Compound, Space group, System, Theory, Remark, Result
purple plague (AuAl2), Fm-3m, (001) in-plane biaxial strain of -1.2%, r2SCAN meta-GGA, -, density of states within about 0.2 eV of the Fermi energy 0.292 states/eV per atom; average electron speed at the Fermi level 11.10 10⁵ m/s; strain energy per atom 2.143 meV/atom; mean biaxial stress (tension positive) -1.556 GPa
beta-tin, -, -, MS1, -, density of states within about 0.2 eV of the Fermi energy 0.452 states/eV per atom; average electron speed at the Fermi level 13.20 10⁵ m/s
tetragonal AlAuPt2, P4/mmm, -, r2SCAN meta-GGA, -, density of states within about 0.2 eV of the Fermi energy 0.141 states/eV per atom
Mn3PdC, Pm-3m, -, AM05+SOC, not the ground state, density of states within about 0.2 eV of the Fermi energy 0.677 states/eV per atom; maximum atom-resolved spin moment 2.909 μ_B; maximum absolute local orbital moment 0.047 μ_B